First-principles data

compound & symmetry & system & theory & mean nearest-neighbour (NN) distance of indium for a coordination number of 9 [Å] & mean nearest-neighbour (NN) distance of aluminum for a coordination number of 9 [Å] \\
\hline
Sr2AlInSn3 & Cm & 1 + 1 superlattice & r2SCAN & 3.329 & 3.199 \\